Computed values

crystal & symmetry & method & shear elastic modulus [GPa] & Young's modulus [GPa] \\
\hline
Y6NiCuGe4 & #13 & r2SCAN meta-GGA & 45 & 114 \\
Ru2HfGa & #225 & r2SCAN meta-GGA & 85 & 224 \\